| Formula | Symmetry | Functional | Result |
|---|---|---|---|
| ScNbO4 | C2/c | optPBE-vdW | shear modulus (Hill average) 53.33 GPa; Young's modulus (Hill average) 143.4 GPa; Poisson's ratio (Hill average) 0.344; longitudinal speed of sound in a polycrystal 6.738 km/s; transverse speed of sound in a polycrystal 3.285 km/s |
| CaSc2O4 | Cmcm | DFT-PBEsol | shear modulus (Hill average) 86.63 GPa; Young's modulus (Hill average) 219.9 GPa; Poisson's ratio (Hill average) 0.269; longitudinal speed of sound in a polycrystal 8.332 km/s; transverse speed of sound in a polycrystal 4.683 km/s |
| InGa6Sb7 | I-4m2 | DFT-PBEsol | shear modulus (Hill average) 28.20 GPa; Young's modulus (Hill average) 71.12 GPa; elastic constant C11 91.44 GPa; elastic constant C12 20.82 GPa; elastic constant C13 36.50 GPa; elastic constant C33 75.68 GPa |
| In4GaAl3Sb8 | P-4m2 | PET-OMat-S (machine-learned potential) | shear modulus (Hill average) 22.07 GPa; Young's modulus (Hill average) 56.34 GPa; elastic constant C11 76.07 GPa; elastic constant C12 18.31 GPa; elastic constant C13 32.25 GPa; elastic constant C33 59.87 GPa |
| SrCuGe3 | I4mm | MACE-MPA-0 (machine-learned potential) | shear modulus (Hill average) 17.78 GPa; Young's modulus (Hill average) 48.00 GPa; elastic constant C11 71.16 GPa; elastic constant C12 47.84 GPa; elastic constant C13 40.72 GPa; elastic constant C33 80.07 GPa |
| Al5N2As3 | R3m | SevenNet-0 (machine-learned potential) | shear modulus (Hill average) 28.70 GPa; Young's modulus (Hill average) 77.70 GPa; elastic constant C11 109.1 GPa; elastic constant C12 64.68 GPa; elastic constant C13 70.53 GPa; elastic constant C33 196.8 GPa |
| CaAuLiGe2 | I-4m2 | PET-OMat-S (machine-learned potential) | shear modulus (Hill average) 31.65 GPa; Young's modulus (Hill average) 80.96 GPa; elastic constant C11 91.31 GPa; elastic constant C12 34.26 GPa; elastic constant C13 47.82 GPa; elastic constant C33 115.5 GPa |
| Ag3SbS2Te2 | C2 | PET-OMAD-S (machine-learned potential) | shear modulus (Hill average) 11.81 GPa; Young's modulus (Hill average) 32.62 GPa; highest zone-centre vibration of the computed cell 307.7 cm⁻¹; Poisson's ratio (Hill average) 0.381; longitudinal speed of sound in a polycrystal 3.242 km/s; transverse speed of sound in a polycrystal 1.421 km/s |